crystal; system; functional; remark; adsorption energy, with more negative values meaning stronger binding [eV]
Rh(EtCp)(cod) adsorbed on Rh(211) precovered with 7.3 CO per nm²; 1.78 nm² cell, cod: 1,5-cyclooctadiene; rev-vdW-DF2; this method missed its lab check on clean surfaces; -2.05